Computed values

r2SCAN+rVV10 gives NiSi(010) (Pnma, b < a and b < c) with 3.5 O atoms per nm² adsorbed on the clean surface (in-plane supercell area: 1.13 nm2) (remark: a rebuilt layer, which a real surface needn't reach; from a provisional projection; the starting surface has a lower form) an arithmetic mean of the O-Si ICOHP over added O atoms bonded to 2 Si of -7.48 eV and a ⟨ICOBI⟩(O–Si), added O, CN_Si = 2 of 0.72.